Computed values

Task: estimate the r²SCAN result for rhombohedral Rh<sub>3</sub>CoLa<sub>8</sub> (R-3m, #166).
Answer: degree of transport spin polarisation 1 %

Q: What does r²SCAN give for tetragonal AlMn<sub>6</sub>Ge (P4/mmm, #123)?
A: The degree of transport spin polarisation is -53 %.